## C15H17AuBrN5 (P-1)
r²SCAN+rVV10 results
mean Bader charge (Au): 0.18 e
mean Bader charge (C): 0.38 e
mean Bader charge (N): -1.33 e
mean Bader charge (H): 0.09 e
mean Bader charge (Br): -0.78 e

## RbKRe2O8 (C2/m)
r2SCAN results
electrons per atom (filled shells, Rb 4p): 6.0
band centre from the valence band top (filled shells, Rb 4p): -7.69 eV
electrons per atom (filled shells, K 3p): 6.0
band centre from the valence band top (filled shells, K 3p): -10.19 eV
electrons per atom (filled shells, Re 5d): 3.9
band centre from the valence band top (filled shells, Re 5d): -3.80 eV

## Sc4Rh2InGa (R-3m)
r2SCAN results
absorption of a small sphere in water (400 to 700 nm): 15 μm²/μm³
absorption of a small sphere in water (700 to 1350 nm): 11 μm²/μm³

## Mg6PtAu2 (P-62m)
r2SCAN results
states at Fermi level with spin-orbit coupling: 0.32 per eV per atom

## orthorhombic ZnSb₂O₃Cl₂ (Pnma)
r²SCAN+rVV10 results
density: 4.69 g/cm³

## orthorhombic Ru₂LaPN (Cmcm)
r2SCAN results
states at the Fermi level per eV per atom of its element (La 5d): 0.27
states at the Fermi level per eV per atom of its element (La 4f): 0.14
states at the Fermi level per eV per atom of its element (Ru 4d): 0.94
states at the Fermi level per eV per atom of its element (P 3p): 0.13
states at the Fermi level per eV per atom of its element (N 2p): 0.35

## orthorhombic Ni₅HfB₂ (Immm)
r2SCAN results
colour CIELAB (L*): 83
colour CIELAB (a*): -1
colour CIELAB (b*): 3
colour CIELAB (C*): 3

## monoclinic C₇H₅N (C2/c)
r²SCAN+rVV10 results
mean Bader basin volume (C): 11.9 Å³
mean Bader basin volume (H): 5.9 Å³
mean Bader basin volume (N): 16.1 Å³

## triclinic ZrTlPS₅ (P1̄)
r²SCAN+rVV10 results
distance to the next valence band: 0.10 eV

## orthorhombic Rh₃NiGe (Cmcm)
r2SCAN results
magnetic moment: 0.0 μB/atom

## hexagonal PdCa₆Ge₂ (P6̄2m)
r2SCAN results
formation energy: -0.6 eV/atom

## triclinic BaFe₂P₂O₈ (P1)
r²SCAN+U results
Neel temperature: 54 K
mean field temperature: 142 K
Curie Weiss temperature: 70 K
magnon bandwidth: 33 meV
fastest magnon speed: 3.8 km/s

## HfCoCu (Cmcm)
r2SCAN results
states at the Fermi level: 0.73 per eV per atom

## Ti4C2AsSe (P-6m2)
r2SCAN results
colour CIELAB (L*): 72
colour CIELAB (a*): 3
colour CIELAB (b*): 5
colour CIELAB (C*): 6

## L12 U₃Si
r2SCAN results
site moments (U): 0.49 μB

## monoclinic Al₂Ca₃Ge₂ (C2/m)
r2SCAN results
unscreened plasma energy of free electrons: 3.05 eV
least unscreened plasma energy over polarisations: 2.08 eV
lowest plasmon: 12.86 eV
sunlight absorbed by an opaque piece: 54 %
daylight through a 10 nm film: 32 %
width of hyperbolic range: 0.26 eV